TiCdO3 in R3c, #161 was studied in r²SCANh, of the electrons alone, at long wavelengths, where its birefringence Δn equals 0.151 and its refractive index n equals 2.298.

Within r²SCAN+D4, ZrMgTe2I2 in P-3m1, #164 is found to have a bulk modulus of 20 GPa.

Within r²SCAN, InCdMgAsSe2 in R3m, #160 is found to have a computed bandgap energy of 0.70 eV.

CuLiSb in F-43m, #216 was studied in GGA-PBEsol, where its mean atomic volume equals 17.7 Å^3/atom.

Within r²SCAN, InSi4P in C2, #5 (carriers: holes, per-atom: 0.1) is found to have a r2SCAN-calculated critical temperature for superconductivity at a hole doping level of 0.1 per atom of 1.7 K, a superconducting T_c from an anisotropic r2SCAN calculation at a hole concentration of 0.1 per atom of 1.7 K, an EPC constant λ at a p-type doping level of 0.1 holes/atom (r2SCAN) of 0.49 and an Allen–Dynes log-average phonon frequency (0.1 holes/atom, r2SCAN) of 16.2 meV.

Sc4CO3 in R-3m was studied in r²SCAN, where its ω_p,mid/ω_p,max (principal values) equals 1, its total solar absorptance of a smooth, flat surface equals 44 %, its visible light transmittance of a film 10 nm thick equals 70 %, its −ε′/ε″ (633 nm) equals 0.89, its optical reflectance for 633 nm light equals 54 % and its polarization contrast in reflectance at 633 nm equals 18 points.

Within HSE06 with independent particles, at long wavelengths, Al5Zn3SiSb3Te4 in Pm, #6 (wavelength: 248) is found to have a static refractive index (HSE06, independent-particle approximation) of 2.90 and a long-wavelength birefringence in the independent-particle approximation with HSE06 bands of 0.015.

Within r²SCAN, Au2Cu3K in P6/mmm, #191 is found to have a spectral width of the hyperbolic region of 0.16 eV, a metric chroma (C*) of 4, a lightness index L* of 81, an a* (redness/greenness) of 1, a colour coordinate b* of 4 and a lowest plasma energy E_p over electric-field directions of 4.02 eV.